At the r2SCAN level, Ru at the Σ5 (310)[001] symmetric tilt grain boundary in fcc Ir (substituting for Ir 2.3 Å from the boundary plane, one solute atom per 0.94 nm²) (remark: this method missed its lab check) shows an impurity segregation energy with respect to the substitutional position in bulk Ir (negative = attractive) of 0.04 eV.